Computed values

At the r2SCAN+D3(BJ)-ATM level, Rb2Cd2SSe2 (C2/m) (remark: doubtful) shows a hole effective mass (harmonic mean over directions) of 0.747 m_0.
At the N12 level, Ba<sub>5</sub>Bi<sub>2</sub>O<sub>2</sub> (#12) (remark: doubtful) shows a hole effective mass (harmonic mean over directions) of 1.068 m_0.